Calculated properties

When orthorhombic Hf2TaNbGe2 [Immm] (+1.5% shear strain between [001] and [010]) is calculated with PET-OMAD-S (machine-learned potential) (remark: without LO-TO splitting), the top optical phonon is 261 cm-1.